Computed values

optB88-vdW predicts that Cs$_3$KLi$_2$La$_2$Cl$_{12}$ (P$\bar{4}$m2, #115) (remark: doubtful: it includes the strain energy of another functional's geometry) has an energy of mixing ΔE$_{mix}$ (reference states: Cs$_2$LiLaCl$_6$ and K$_2$LiLaCl$_6$, both in space group Fm$\bar{3}$m) of 0.637 meV per atom.